DFT results

crystal; space group; case; method; result
Ti2RuNiGe2; Pmn21; Si substituting for Ge (next to 1 Ni, 3 Ru and 5 Ti), 1 in 8; vdW-DF2; density of states within about 0.4 eV of the Fermi level 0.695 states/eV per atom
Li2MgGeTe4; I-4; I substituting for Te, 1 in 16; GGA-PBEsol; "calculated widest gap near the Fermi level 0.638 eV; calculated gap between filled and empty levels 0.000 eV"